Calculations on SiF4 adsorbed on α-cristobalite SiO2(101) with 2.4 OSiMe3 and 2.4 OH per nm² (coverage 0.61 per nm², intact) with HSE06-D3//r2SCAN+rVV10 (remark: not checked against measurements; one of several forms of this termination; at best metastable, as a reacted form is lower in r2SCAN+rVV10) yield an E$_{ads}$ (negative for stable adsorption) of -0.37 eV. Calculations on the reaction SiH3(g) + Cl* → SiH3Cl(g) (abstraction by a radical) at a surface Si atom that is rebonded to a step on Cl-covered Si(001)-2×1 with rebonded SB steps (4.73 nm² cell) with rev-vdW-DF2//r2SCAN+rVV10 (remark: not checked against measurements) yield a reaction energy ΔE, separated reactants → separated products of -0.49 eV, a reaction energy from separated reactants to adsorbed products, before desorption of -0.87 eV and an E$_{des}$ of the gaseous product of 0.37 eV. With r2SCAN-D4//ωB97X-D3(BJ), we obtain for the gas-phase formation of Mo(HCOO)Cl$_3$ and HCl from MoCl$_4$ and HCOOH by protonolysis (remark: the same calculation in ωB97M-V missed its lab check on transition metals' reaction enthalpies) a ΔH$_r$(T = 298 K) of 12.1 kJ mol⁻¹. Calculations on the band of the antisymmetric N-H stretch of hydrogen-bonded NH2 bonded to Si (one mode per cell) at the reacting site after the step N-H* + HfCp(NMe2)3 → N-Hf(C5H5)(NMe2)2* + HNMe2 on (0001)-oriented β-Si$_3$N$_4$ with 6.0 NH$_2$ and 6.0 NH surface species per nm² (1.5 nm² supercell) with r2SCAN+rVV10 (remark: such values missed their lab check in r2SCAN+rVV10; the product may have lower forms; rough for a hydrogen-bonded group) yield a fundamental frequency in the Morse oscillator model of 3397 cm^-1. Calculations on the gas-phase reaction Ir(hfac)(cod) → Ir(cod) + hfac (cod: 1,5-cyclooctadiene, hfac: hexafluoroacetylacetonato) with a collision-limit estimate on PBE0-D3(BJ) (remark: not checked against measurements) yield an upper bound on log10(k∞/s⁻¹) at 200 °C of -34.7, an upper bound on log10(k∞/s⁻¹) at 300 °C of -24.8 and an upper bound on log10(k∞/s⁻¹) at 400 °C of -17.8. Calculations on the reaction O-H* + Ru(EtCp)2 → O-Ru(EtCp)* + EtCpH (Ru(EtCp)2 = bis(ethylcyclopentadienyl)ruthenium) at a full inhibitor layer of butanethiol (bound by BuSH + OH* → C4H9S* + H2O; 3.3 per nm²), less one molecule per cell, on amorphous HfO2 with 6.7 OH per nm² (1.19 nm² cell) with optB88-vdW//r2SCAN+rVV10 (remark: not checked against measurements; one patch of a glass that a learned potential made) yield a ΔE$_r$ for forming the adsorbed products from the non-interacting reactants of -0.11 eV and an overall reaction energy, separated reactants to separated products of 1.73 eV. With r2SCAN+rVV10, we obtain for P21/c Hf$_{0.5}$Zr$_{0.5}$O$_2$ with 12.5% of the cations replaced by Yb, charge-balanced by O vacancies at 3.12% site concentration (cell and ions relaxed to zero stress, single Hf$_{14}$Zr$_{14}$Yb$_4$O$_{62}$ SQS cell) an average Bader charge of Yb of 2.21 e, an average Bader charge of Hf of 2.71 e, an average Bader charge of Zr of 2.68 e and an average Bader charge of O of -1.36 e. Calculations on the wet-etch step in which aqueous HF$_2$⁻ breaks the Si-O bond of the SiO$_2$ cluster model Si(OSiH$_3$)F$_2$-OSiH$_3$ (second alternative to the lowest reaction path found, via an associative mechanism, 3 extra explicit waters, c(etchant) = 1 mol/L) with r2SCAN-D4/SMD//B3LYP-D4 (remark: this method missed its lab check) yield an activation free energy at 25 °C (largest rise from the reactants or any earlier minimum) of 23.2 kJ mol⁻¹. Calculations on a surface Ru atom (bonded to 9 Ru, and to O and C of the adsorbate; level with the adsorbate-free surface's top heavy atom; one of 3 alike) beside intact adsorbed W(CO)6 on adsorbate-free Ru(0001) (coverage 0.99 × 10¹⁴ cm⁻²) with r2SCAN ΔSCF on r2SCAN+rVV10 geometries (remark: its lab check passed, but had no case like this; at best metastable, as a reacted form is lower) yield an E$_B$(Ru 3d5/2) (E$_F$ = 0, calibrated to one experimental line) of 279.87 eV, a Ru 3d5/2 chemical shift referenced to the substrate's own Ru 3d5/2 line of -0.12 eV, a Ru 3d5/2 core-level shift excluding final-state screening, relative to the same line of the substrate of -0.09 eV and a final-state contribution to the Ru 3d5/2 core-level shift relative to the substrate peak of -0.03 eV. Calculations on the gas-phase reaction InH2(SMe) → InH + MeSH with PBE0-D3(BJ) (remark: not checked against measurements) yield a 298 K reaction enthalpy of 92.9 kJ mol⁻¹ and a reaction entropy at 298 K and 1 bar of 128 J/(mol K). With ωB97M-V//ωB97X-D3(BJ), we obtain for the gas-phase dissociation CuCl(PMe3) → Cu(PMe3) + Cl (remark: not checked against measurements) a bond dissociation energy at 0 K of 5.20 eV. With hybrid DFT (HSE06), we obtain for the peroxide state of self-trapped holes (charge +2) in amorphous In-Zn oxide with cation ratio In:Zn = 1:1 (Fermi level at the conduction band minimum, against the perfect film) (remark: a learned potential made the glass; not checked against measurements, and a related check on crystals missed) a standard deviation over sites at the top of the valence band of the formation energy (charge +2) of 0.50 eV. Calculations on gaseous MoCl3 (name: molybdenum trichloride) with ωB97M-V without VV10//ωB97X-D3(BJ) yield a dipole moment of 0.00 D. With ωB97M-V//ωB97X-D3(BJ), we obtain for the metathesis reaction MoOCl$_3$ + SiH$_2$I$_2$ → MoOCl$_2$I + SiH$_2$ClI in the gas phase an Eckart transmission coefficient for the highest-energy transition state at 100 °C of 1, an Eckart transmission coefficient for the highest-energy transition state at 200 °C of 1, an Eckart transmission coefficient for the highest-energy transition state at 300 °C of 1 and an Eckart transmission coefficient for the highest-energy transition state at 400 °C of 1. Calculations on the reaction CHOH* → HCO* + H* on Al/Sc-terminated Al3Sc(111) with rev-vdW-DF2 (remark: not checked against measurements) yield a reaction energy E$_{rxn}$, non-interacting separate adsorbates of -0.63 eV. With ωB97M-V/C-PCM//B3LYP-D4, we obtain for Si–Si scission by aqueous N(CH$_3$)$_4$⁺/OH⁻ in SiH(SiH$_3$)$_2$-SiH$_3$ (Si cluster model) (explicit solvation by 3 extra waters, 1 molar etchant in preassociated form, associative channel) (remark: this method missed its lab check; in ωB97M-V/SMD it lies below a neighboring minimum, so is no barrier from that side) a Gibbs free energy of TS3 (H transfer) relative to the separated reactants at 25 °C of 30.1 kJ mol⁻¹.